## RhIr3 [Cmmm]
r2SCAN meta-GGA results
D_calc: 20.05 g cm⁻³
⟨dNN⟩: 2.709 angstrom
lattice constant a: 5.418 angstrom
lattice parameter b: 7.669 angstrom
c-axis lattice parameter: 2.709 angstrom
average of the 12 shortest interatomic distances from the Rh site: 2.710 angstrom

## AuBaGe3 [I4mm, No. 107]
r2SCAN meta-GGA results
D_calc: 8.070 g cm⁻³
⟨dNN⟩: 2.794 angstrom
lattice constant a: 4.689 angstrom
c-axis lattice parameter: 10.34 angstrom
average distance between Ge and its 4 nearest neighbours: 2.672 angstrom

## aluminum monotelluride [R-3m, No. 166], starting from the R-3m structure
r²SCAN+D3(BJ) results
D_calc: 4.096 g cm⁻³
⟨dNN⟩: 2.608 angstrom
lattice constant a: 4.092 angstrom
c-axis lattice parameter: 25.93 angstrom
shortest Al nearest-neighbor distance: 2.541 angstrom

## LuHfB4 [Pmmm, No. 47]
r2SCAN meta-GGA results
D_calc: 10.50 g cm⁻³
⟨dNN⟩: 2.062 angstrom
lattice constant a: 3.177 angstrom
lattice parameter b: 3.575 angstrom
c-axis lattice parameter: 5.524 angstrom
average of the 12 shortest interatomic distances from the Lu site: 2.577 angstrom